Simulation summary

GGA-PBEsol predicts that Sr2CuPdAl6 (space group Amm2, orthorhombic) has a volume of 20 Å³ per atom.
BLYP gives Hf2Zr2GeSi (space group C2, monoclinic) a density of states within about 0.4 eV of the Fermi level of 0.553 states/eV per atom.
GGA-PBEsol gives CaMgS2 (space group R-3m, rhombohedral) a bulk modulus of 69 GPa.
HSE gives Cu2ZnSnSe3Te (space group Cm, monoclinic) (-2.4% biaxial strain in the (001) plane) (remark: doubtful) a calculated band gap of 0.6 eV.